Simulation summary

HSE06 hybrid DFT run on Cu2B2SeS3 [C2] finished: computed band-gap energy = 2.54 eV
GGA-PBEsol run on Ga5Ni [I4/mcm, #140] finished: computed band-gap energy = 0.00 eV
HSE06 hybrid DFT run on CsNa2P [Pmmn, #59] finished: computed band-gap energy = 1.00 eV
HSE06 hybrid DFT run on stillwellite-type BBaO5P finished: computed band-gap energy = 7.53 eV
HSE06 hybrid DFT run on BeCd3S4 [Pmn2_1, #31] finished: computed band-gap energy = 2.79 eV
HSE06 hybrid DFT run on HgMgTe2 [R3m, #160] finished: computed band-gap energy = 1.03 eV
r²SCAN+U run on BaMn2O7Si2 [C2/c, #15] finished: computed band-gap energy = 3.14 eV
HSE06 hybrid DFT run on Hg2MgSe3 [Imm2, #44] finished: computed band-gap energy = 0.97 eV